{"formula": "hexagonal MnSb", "sg": "P6₃/mmc", "xc": "DFT-r2SCAN", "average DOS within approximately ±0.2 eV of the Fermi level [states/eV per atom]": 0.396, "mean Fermi speed [10⁵ m/s]": 6.406, "spin polarisation near the Fermi level [%]": 19.69, "largest local magnetic moment (spin contribution) [Bohr magnetons]": 3.500, "experiment": "ordered moment = 3.3 μB (powder, for Mn, 293 K, form factor extrapolated to H = 0, neutron diffraction)"}
{"formula": "monoclinic Nb₂PdS₆", "sg": "C2/m", "xc": "DFT (LDA)", "average DOS within approximately ±0.2 eV of the Fermi level [states/eV per atom]": 0.163}